Simulation summary

Q: What does r2SCAN+rVV10 give for amorphous Hf70Al22Zr8 oxide (remark: a learned potential made the glass)?
A: The electronic dielectric constant is 4.08 and the static dielectric constant is 16.8.

Q: What does r2SCAN+rVV10 give for amorphous Al53La24Zr17Si6 oxide (remark: a learned potential made the glass)?
A: The density is 4.486 g/cm³, the Young's modulus is 114.707 GPa, the mean coordination of the cations is 5.384, the mean bond length is 2.092 Å and the formation energy is -3.436 eV/atom.

Task: estimate the r2SCAN+rVV10 result for amorphous Si53B47 oxynitride with 46% N (remark: a learned potential made the glass).
Answer: harmonic heat capacity (500 K) 1.07 J/(g K) and harmonic heat capacity (600 K) 1.16 J/(g K)

Task: estimate the HSE06 result for an Al atom occupying a Si site in hydrogenated amorphous silicon, with 10% H (remark: this method failed its lab check in oxides; a learned potential made the glass; the carrier often lies away from the defect).
Answer: standard deviation over sites of the transition level above valence band (0/-1) 0.15 eV